Computed values

Compound	Symmetry	Case	Functional	Result	measured
IrIn2	C2/m	+1.5% biaxial strain in the (001) plane	MACE-MPA-0 (machine-learned potential)	min. optical phonon freq. at Γ (imag. as negative) 69.73 cm^-1	-
BaFMgN	P4/nmm, No. 129	-	PET-MAD-S 1.6+D3(BJ) (machine-learned potential)	min. optical phonon freq. at Γ (imag. as negative) 65.43 cm^-1	-
CH3Cl	Cmc21	at 1.5 GPa	optB88-vdW	min. optical phonon freq. at Γ (imag. as negative) 99.50 cm^-1	-
Na2O3Zr	C2/c, No. 15	same cell size and shape as Na2TiO3	GGA-PBEsol	min. optical phonon freq. at Γ (imag. as negative) 129.6 cm^-1; orientationally averaged electronic relative permittivity εr,∞ 3.160; orientationally averaged refractive index in the long-wavelength limit 1.778	unstrained Na2O3Zr (C2/c): refractive index 1.8 (at 589 nm, greatest principal value)
HfPdRhSn	F-43m, No. 216	same cell size and shape as HfRhNiSn	HISS	min. optical phonon freq. at Γ (imag. as negative) 89.44 cm^-1	-
NiSi2	Fm-3m, No. 225	strained +2.25% in shear between [110] and [001]	DFT-LDA	min. optical phonon freq. at Γ (imag. as negative) 304.2 cm^-1	-
LuTaP2	P63/mmc	-	GGA-PBEsol	min. optical phonon freq. at Γ (imag. as negative) 73.64 cm^-1	-
CsInBiH	P3m1	-	SG4	min. optical phonon freq. at Γ (imag. as negative) 53.07 cm^-1	-
Al2GaIn3Sb6	P-4m2, No. 115	-	PET-OMAD-S+D3(BJ) (machine-learned potential)	min. optical phonon freq. at Γ (imag. as negative) 33.38 cm^-1; average lattice thermal conductivity at room temperature 9.035 W/mK; in-plane (⊥ c) lattice thermal conductivity at room temperature 9.681 W/mK; lattice thermal conductivity in the c direction at room temperature 7.743 W/mK; average lattice thermal conductivity of the isotopically pure crystal at room temperature 9.091 W/mK	-
K2O2Zn	Ibam, No. 72	-	r²SCAN	min. optical phonon freq. at Γ (imag. as negative) 58.20 cm^-1; orientationally averaged electronic relative permittivity εr,∞ 3.073; orientationally averaged refractive index in the long-wavelength limit 1.753	-
D0a Cu3Ti	-	uniaxial [100] strain of -1%	PET-OMAD-S (machine-learned potential)	min. optical phonon freq. at Γ (imag. as negative) 103.6 cm^-1	-
GaInS2Se	Cmc21, No. 36	-	SevenNet-0+D3(BJ) (machine-learned potential)	min. optical phonon freq. at Γ (imag. as negative) 28.65 cm^-1	-
AsIn5NP3	Imm2, No. 44	-3% [100] uniaxial strain, lateral dimensions fixed	SevenNet-l3i5 (machine-learned potential)	min. optical phonon freq. at Γ (imag. as negative) 47.40 cm^-1	-
F3P	Ama2, No. 40	-	HSE06+D3(BJ)	min. optical phonon freq. at Γ (imag. as negative) 28.92 cm^-1	-
VSn2S3Se3	R3	-	rev-vdW-DF2	min. optical phonon freq. at Γ (imag. as negative) 48.04 cm^-1	-
BrH2ISr2	P4mm, No. 99	-	HSE	min. optical phonon freq. at Γ (imag. as negative) 64.77 cm^-1	-